Simulation summary

Compound & System & Theory & Remark & C_Q (e²qQ/h) of ¹⁷O [MHz] \\
\hline
a-InGaZnO4 & O atom (bonded to 2 In, 1 Ga and 1 Zn; 2.96 Å from the defect) at an O vacancy (charge +2; the missing O was bonded to 3 In and 1 Ga; nearest metals Ga at 2.2 Å, In at 2.2 Å, In at 2.3 Å, In at 2.6 Å and Ga at 3.4 Å) & LAK on r²SCAN geometries & such values missed their lab check; a learned potential made the glass & 1.05 \\